{"compound": "ε-FeO(OH)", "space_group": "Pmn21", "method": "r2SCAN+U", "formation energy per atom [eV per atom]": -1.48, "measured": "FeO(OH) (phase not stated): formation enthalpy = -545.59 kJ/mol (298 K)"}
{"compound": "scheelite-type MoBaO4", "method": "DFT (PBE)", "formation energy per atom [eV per atom]": -2.58, "measured": "formation enthalpy = -373.8 kcal/mol (298 K)"}
{"compound": "Tl3SI", "space_group": "C2/m", "method": "rev-vdW-DF2", "formation energy per atom [eV per atom]": -0.44}
{"compound": "hexagonal TaNaSe2", "space_group": "P6_3/mmc", "method": "HSEsol", "formation energy per atom [eV per atom]": -1.13}
{"compound": "triclinic CrBaRb2I6", "space_group": "P-1", "method": "r2SCAN+rVV10", "formation energy per atom [eV per atom]": -1.48}
{"compound": "MnP-type RuAs", "method": "r2SCAN+rVV10", "formation energy per atom [eV per atom]": -0.32}
{"compound": "monoclinic V2CaO6", "space_group": "C2/m", "method": "r2SCAN+rVV10", "formation energy per atom [eV per atom]": -2.85, "measured": "formation enthalpy = -2330 kJ/mol (298 K)"}
{"compound": "tetragonal La4CaAs2Te", "space_group": "I4/mcm", "method": "DFT (PBE)", "formation energy per atom [eV per atom]": -1.12}